DFT results

With r²SCAN+rVV10, we obtain for triclinic C24H24MnN6O8S2 (P-1, triclinic) an average Bader volume per N atom of 13.8 Å³, an average Bader volume per H atom of 4.6 Å³, an average Bader volume per Mn atom of 10.2 Å³, an average Bader volume per C atom of 10.2 Å³, an average Bader volume per O atom of 16.6 Å³ and an average Bader volume per S atom of 5.1 Å³.